Computed values

## CsTaS3 in P63mc
hybrid DFT (HSE06) results
calculated bandgap: 1.06 eV

## MgPt6Ga8 in R-3
DFT (r2SCAN) results
unscreened free-carrier plasma energy ħω_p: 5.08 eV
lowest of the three principal unscreened plasma energies: 4.37 eV
first (lowest) plasmon energy: 13.97 eV
solar absorptance at zero transmittance: 42 %
visible light transmission (VLT) through a 10 nm film: 26 %
spectral width of the indefinite-permittivity range: 0.00 eV

## BCaRu<sub>2</sub>Zn<sub>2</sub> in P4/mmm, no. 123
DFT (r2SCAN) results
wavelength of the reflectance dip: 660 nm
reflectivity at the bottom of the spectral dip: 35 %

## AgAuBa<sub>2</sub>Mg in P4/nmm, no. 129
DFT (r2SCAN) results
minimum Mg–Ag interatomic distance: 2.85 Å
minimum Ba–Au interatomic distance: 3.28 Å

## FeH<sub>4</sub>Mo<sub>2</sub>NO<sub>8</sub> in Pnma, no. 62
r²SCAN+U results
EFG tensor eigenvalue V<sub>zz</sub> for N: 0.34 ×10²¹ V/m²
η<sub>Q</sub>(N): 0.90
magnitude of C<sub>Q</sub>(N): 0.169 MHz
highest-frequency N NQR line: 0.165 MHz
EFG tensor eigenvalue V<sub>zz</sub> for Fe: -1.22 ×10²¹ V/m²
η<sub>Q</sub>(Fe): 0.79

## Cu<sub>2</sub>HK<sub>3</sub>O<sub>14</sub>P<sub>4</sub> in P-1, no. 2
r²SCAN shifted to the HSE06 gap results
direct optical absorption onset E<sub>onset</sub> at 1 μm⁻¹: 4.45 eV
calculated blueshift of the absorption onset from the bandgap: 0.04 eV
direct optical absorption onset E<sub>onset</sub> at 10 μm⁻¹: 4.75 eV
direct absorption coefficient at 589 nm: 0.00 per μm
theoretical maximum power conversion efficiency of a 0.5 μm thick solar cell from direct absorption: 0.0 %

## At<sub>3</sub>Cl<sub>3</sub>Ti<sub>2</sub> in P-62m, no. 189
r²SCAN+rVV10 results
EFG tensor eigenvalue V<sub>zz</sub> for Ti: -7.85 ×10²¹ V/m²
η<sub>Q</sub>(Ti): 0.02
magnitude of C<sub>Q</sub>(Ti): 46.9 MHz
highest-frequency Ti NQR line: 10.0 MHz
EFG tensor eigenvalue V<sub>zz</sub> for At: 48.0 ×10²¹ V/m²
η<sub>Q</sub>(At): 0.83

## HfTiN2 in P4/mmm
DFT (r2SCAN) results
ε<sub>2</sub> at 0.5 eV excluding the intraband (Drude) term: 13
ε<sub>2</sub> at 0.75 eV excluding the intraband (Drude) term: 5.0
ε<sub>2</sub> at 1 eV excluding the intraband (Drude) term: 3.0
ε<sub>2</sub> at 1.25 eV excluding the intraband (Drude) term: 2.6
ε<sub>2</sub> at 1.5 eV excluding the intraband (Drude) term: 2.4
ε<sub>2</sub> at 2 eV excluding the intraband (Drude) term: 1.6

## MnS<sub>4</sub>Sc<sub>2</sub> in C2/m, no. 12
r²SCAN shifted to the HSE06 gap results
refractive index extrapolated to infinite wavelength: 2.64
optical dielectric constant: 6.96
refractive index at a wavelength of 589 nm: 2.93
long-wavelength refractive-index anisotropy: 0.078
birefringence at 589 nm: 0.169
direct optical absorption onset E<sub>onset</sub> at 1 μm⁻¹: 2.32 eV

## Ba<sub>3</sub>Nb<sub>2</sub>O<sub>9</sub>Zn in P-3m1, no. 164
DFT (r2SCAN) results
magnitude of C<sub>Q</sub>(Nb): 6.89 MHz
highest-frequency Nb NQR line: 1.15 MHz

## BaCuIn6 in P4/mmm
DFT (r2SCAN) results
unscreened free-carrier plasma energy ħω_p: 4.56 eV
lowest of the three principal unscreened plasma energies: 3.58 eV
first (lowest) plasmon energy: 10.91 eV
localised surface plasmon Q factor (−ε<sub>1</sub>/ε<sub>2</sub>) for 633 nm light: 0.21
solar absorptance at zero transmittance: 33 %
visible light transmission (VLT) through a 10 nm film: 18 %

## Cu<sub>2</sub>Pd<sub>3</sub>Si in Cmmm, no. 65
DFT (r2SCAN) results
E<sub>form</sub>: -0.35 eV/atom

## PtRu<sub>3</sub>Sc<sub>4</sub> in R-3m, no. 166
DFT (r2SCAN) results
spectral width of the indefinite-permittivity range: 0.00 eV
interband ε<sub>2</sub> averaged over 800–2500 nm: 15

## CuGeTeO6 in C2/c
DFT (r2SCAN) results
hole effective mass m<sub>h</sub>* at 4° to the [10−1] axis: 6.2 mₑ
b-axis hole mass m<sub>h</sub>,b: 7.1 mₑ
hole effective mass m<sub>h</sub>* at 28° to the [101] axis: 17 mₑ

## Ca<sub>2</sub>FeO<sub>6</sub>Pt in C2/m, no. 12
r²SCAN+U results
electronic density of states N(E<sub>F</sub>) with SO coupling: 0.48 per eV per atom

## AuCrSe<sub>2</sub> in R-3m, no. 166
DFT (r2SCAN) results
average chromium spin moment with its induced spin polarisation included: 3 μ_B